DFT results

Crystal; Symmetry; Method; Distance to the next valence band [eV]
K2BaCdBiSb; Pmc21; r2SCAN+rVV10; 0.00
RhSeCl; P3m1; r2SCAN+rVV10; 0.70
K4P2S6; P21/c; r2SCAN+rVV10; 0.00
C14H19NO; Pc; r2SCAN+rVV10; 0.00
SrPbBi2TiNb2O12; I4mm; r2SCAN meta-GGA; 0.35
CsAg3ZrSe4; P-43m; r2SCAN+rVV10; 0.00
MgIn2Se4; R-3m; r2SCAN+rVV10; 0.00
Cs2LaCuCl6; Fm-3m; r2SCAN+rVV10; 0.00